DFT results

The (100) face of BaSbO2Cl (Cmcm, no. 63) (5.8 Å thick) was studied in DFT (PBEsol), where its theoretical energy band gap equals 2.47 eV.
Within DFT (r2SCAN), the (100) surface of ScHfTaO6 (P42nm) (4.8 Å film) is found to have a theoretical energy band gap of 4.51 eV.
Within hybrid DFT (HSE06), the (010) face of TlCdSb (Pnma, no. 62) (7.4 Å thick) is found to have a theoretical energy band gap of 0.49 eV.
LaInOSe2 (P4/nmm, no. 129) was studied in hybrid DFT (HSE06), where its theoretical energy band gap equals 1.93 eV.
Within HSE12s, the (001) surface of FePt2 (I4/mmm) (5.7 Å film) is found to have a theoretical energy band gap of 0.00 eV.
The (11-20) face of BeZn2Se2Te (P3m1, no. 156) (6.0 Å thick) was studied in HSE12s, where its theoretical energy band gap equals 2.72 eV.
Ti3Ru3Ir2PtSn3 (Imm2) was studied in hybrid DFT (HSE06), where its theoretical energy band gap equals 0.00 eV.
Within DFT (LDA), the (11-20) face of LuScO2 (R-3m, no. 166) (5.2 Å thick) is found to have a theoretical energy band gap of 0.00 eV.
Within hybrid DFT (HSE06), CsAuSe2S (C2/c, no. 15) is found to have a theoretical energy band gap of 2.52 eV.
Zn3SiGe2P6 (C2, no. 5) was studied in hybrid DFT (HSE06), where its theoretical energy band gap equals 1.13 eV.
The (100) surface of SrAg2Al2 (I4/mmm) (6.5 Å film) was studied in hybrid DFT (HSE06), where its theoretical energy band gap equals 0.00 eV.
The (100) face of LaZrSi (P4/nmm, no. 129) (8.5 Å thick) was studied in hybrid DFT (HSE06), where its theoretical energy band gap equals 0.00 eV.
The (001) face of Ir2NiO6 (P4_2/mnm, no. 136) (9.2 Å thick) was studied in DFT (r2SCAN), where its theoretical energy band gap equals 0.00 eV.
BaMg (Pmma) was studied in DFT (PBEsol), where its theoretical energy band gap equals 0.00 eV.
The (110) face of Ca3CuN2O (P4/mmm, no. 123) (4.9 Å thick) was studied in hybrid DFT (HSE06), where its theoretical energy band gap equals 0.00 eV.
Within TASK, SrLaBiZrO6 (R3, no. 146) is found to have a theoretical energy band gap of 4.60 eV.
Sn2Si3Ge (P2_1, no. 4) was studied in mBEEF (remark: doubtful: so small a gap may close between the k-points), where its theoretical energy band gap equals 0.08 eV.
A (100) film of Ca2AgIn (about 10 Å thick ({110} on the underlying cubic axes), with Ba for the outermost Ca) was studied in hybrid DFT (HSE06), where its theoretical energy band gap equals 0.00 eV.
Within DFT (PBEsol), the (100) face of TaRh2Ni (I4/mmm, no. 139) (3.9 Å thick) is found to have a theoretical energy band gap of 0.00 eV.
The (100) face of Cu5Zn2Al (I4/mmm, no. 139) (5.6 Å thick) was studied in DFT (PBEsol), where its theoretical energy band gap equals 0.00 eV.
The (110) surface of Ir3Ni (P4/mmm) (7.6 Å film) was studied in vdW-DF-cx, where its theoretical energy band gap equals 0.00 eV.
Within hybrid DFT (HSE06), Au2Ag7 (P-62m, no. 189) is found to have a theoretical energy band gap of 0.00 eV.
Within hybrid DFT (HSE06), the (100) face of BaMg2AuAg (I4mm, no. 107) (6.7 Å thick) is found to have a theoretical energy band gap of 0.00 eV.
Within TASK, MoMnAs (F-43m, no. 216) is found to have a theoretical energy band gap of 0.00 eV.